crystal, symmetry, functional, result
CoInSn2, Cm, DFT-r2SCAN, cell volume per atom 21.4 Å³ per atom
rhombohedral WMn6O12, R-3, DFT-r2SCAN, E(lowest collinear) − E(spin spiral) 0.0 meV per magnetic atom; magnitude of the spin-spiral wave vector q 0 ° per nm; canting angle from collinear alignment of the spin spiral's closest spins that rotate relative to each other 0.00 degrees